Relaxed structures from a DFT study of the aqueous cleavage of the W-O bond of WO2(OH)-OWO2OH (a cluster model of WO3) by F⁻; 4 further explicit waters

They can include metastable forms and fragments. Learned potentials proposed many of the starting structures.

The products' complex (1 F, 10 H, 11 O and 2 W atoms, charge -1, singlet), relaxed in B3LYP-D4 in a continuum of water:
24
pbc="F F F"
O 4.185 -0.601 -0.621
W 2.514 -0.26 -0.21
O 2.339 1.469 0.118
O 1.467 -0.697 -1.583
O 2.078 -1.293 1.311
W -1.603 -0.142 1.665
O -3.045 -0.199 2.619
O -0.391 -1.158 2.41
O -2.128 -1.278 0.256
F -0.886 1.493 2.46
O -0.881 0.435 -2.339
O -1.417 1.217 0.064
O 0.273 3.181 0.042
O -0.391 -2.687 -1.129
H 1.093 2.624 0.091
H 0.297 3.748 0.828
H -1.438 -0.288 -2.666
H -0.001 0.018 -2.151
H -1.301 0.863 -0.883
H -0.814 2.03 0.147
H -1.461 -1.805 -0.287
H 1.172 -1.237 1.718
H -0.011 -3.375 -0.561
H 0.348 -2.057 -1.3

An intermediate (1 F, 10 H, 11 O and 2 W atoms, charge -1, singlet), relaxed in B3LYP-D4 in a continuum of water:
24
pbc="F F F"
O -1.293 2.339 -1.221
W -0.55 1.179 -2.341
O 1.164 1.582 -2.537
O -1.348 1.301 -3.904
O -0.732 -0.567 -1.669
W -0.175 -2.034 -0.516
O -0.766 -3.362 -1.436
O 0.834 -3.084 0.746
O -1.624 -1.759 0.61
F 1.528 -1.795 -1.445
O -0.67 1.845 1.355
O 0.808 -0.355 0.719
O 2.817 1.008 -0.431
O -2.314 -0.025 2.393
H 1.376 -2.604 1.393
H 2.302 1.254 -1.239
H -0.91 2.144 0.439
H -0.22 2.587 1.784
H 1.613 0.063 0.306
H 0.247 0.413 0.997
H -1.863 -1.081 1.33
H 3.555 0.47 -0.754
H -2.02 -0.274 3.283
H -1.76 0.755 2.14

An intermediate (1 F, 10 H, 11 O and 2 W atoms, charge -1, singlet), relaxed in B3LYP-D4 in a continuum of water:
24
pbc="F F F"
O 1.428 -2.166 2.11
W 0.446 -1.776 0.729
O -1.189 -2.167 1.235
O 0.891 -3.367 -0.3
O 0.283 0.119 0.912
W -0.681 1.789 0.929
O -2.291 2.889 0.771
O -0.419 2.23 2.597
O 0.489 2.767 0.06
F -1.509 1.028 -0.848
O 2.057 1.3 -1.662
O 2.287 -1.02 -0.413
O -0.471 -1.258 -1.361
O -2.326 0.28 1.73
H -2.071 -0.665 1.588
H 0.186 -1.164 -2.069
H -2.755 2.788 -0.075
H 1.522 1.89 -1.078
H 2.638 -1.654 -1.057
H 2.214 -0.135 -0.886
H 0.469 -3.486 -1.165
H -0.914 -0.368 -1.279
H 2.905 1.755 -1.774
H -3.191 0.389 1.305

An intermediate (1 F, 10 H, 11 O and 2 W atoms, charge -1, singlet), relaxed in B3LYP-D4 in a continuum of water:
24
pbc="F F F"
O 0.707 -0.969 -2.272
W 1.717 -0.666 -0.843
O 2.971 -1.881 -0.743
O 2.463 0.931 -0.973
O 0.559 -0.742 0.687
W -1.813 -0.37 0.856
O -3.476 0.105 0.928
O -1.764 -1.798 1.87
O -1.836 -1.15 -0.887
F -1.099 0.821 2.206
O 0.998 2.828 0.408
O -1.148 1.408 -0.271
O 0.817 -2.313 2.738
O -0.819 1.23 -2.912
H 1.172 -3.192 2.532
H -0.158 -2.401 2.658
H 1.63 2.22 -0.044
H 1.223 2.771 1.349
H -1.059 1.365 -1.266
H -0.381 1.957 0.064
H -1.035 -1.224 -1.447
H 0.815 -1.344 1.46
H -0.21 0.456 -2.852
H -0.273 1.958 -3.246

An intermediate (1 F, 10 H, 11 O and 2 W atoms, charge -1, singlet), relaxed in B3LYP-D4 in a continuum of water:
24
pbc="F F F"
O 3.116 -1.669 -0.655
W 1.534 -1.054 -0.264
O 1.724 0.671 -1.233
O 0.459 -1.902 -1.359
O -0.043 0.172 0.548
W -2.078 -0.363 1.096
O -1.44 -1.584 2.177
O -3.8 -0.392 1.365
O -2.092 -1.311 -0.564
F -1.775 1.195 2.243
O 2.693 0.316 1.358
O -2.416 1.412 -0.354
O -0.614 1.595 -2.301
O 1.231 -2.041 1.368
H -0.851 0.999 -3.028
H 0.256 1.259 -1.964
H 3.043 -0.211 2.095
H 3.459 0.79 0.995
H -2.438 2.282 0.077
H -1.739 1.484 -1.093
H -1.22 -1.575 -0.949
H 0.102 1.117 0.398
H 0.343 -1.953 1.782
H 2.545 0.762 -1.739

The products' complex (1 F, 10 H, 11 O and 2 W atoms, charge -1, singlet), relaxed in B3LYP-D4 in a continuum of water:
24
pbc="F F F"
O 4.623 -0.396 -0.506
W 3.001 -0.131 0.107
O 2.401 1.447 -0.418
O 1.888 -1.37 -0.528
O 3.019 -0.193 2.003
W -0.984 0.244 1.923
O -1.899 -0.624 3.116
O 0.526 0.623 2.714
O -0.474 -1.233 0.847
F -1.863 1.958 2.214
O -1.618 0.361 -1.923
O -0.268 1.496 0.131
O -2.777 0.144 0.481
O 0.173 -1.498 -2.667
H -3.428 0.857 0.588
H -2.505 0.156 -0.477
H -1.006 -0.355 -2.252
H -1.991 0.795 -2.704
H -0.683 1.221 -0.724
H 0.708 1.522 -0.039
H 0.351 -1.234 0.3
H 2.162 0.097 2.413
H -0.184 -2.4 -2.672
H 0.827 -1.488 -1.926

The reactants' complex (1 F, 10 H, 11 O and 2 W atoms, charge -1, singlet), relaxed in B3LYP-D4 in a continuum of water:
24
pbc="F F F"
O 1.38 -3.086 1.071
W -0.098 -2.13 0.233
O -1.183 -2.288 1.582
O -0.659 -3.324 -0.904
O -0.787 -0.545 -0.581
W -1.916 0.99 -0.795
O -2.221 0.913 -2.508
O -3.366 0.347 -0.078
O -1.094 1.343 1.379
F 2.277 0.76 -0.428
O 0.984 -0.35 1.429
O 0.158 1.915 -1.231
O 1.578 -1.538 -1.277
O -2.274 2.896 -0.574
H -2.527 3.222 0.303
H -0.315 0.758 1.563
H 2.326 -2.143 -1.403
H 1.601 0.147 0.798
H -0.798 2.247 1.571
H 0.216 2.853 -0.992
H 1.007 1.475 -0.908
H 1.966 -0.638 -1.051
H 1.516 -0.646 2.184
H 2.23 -3.177 0.617
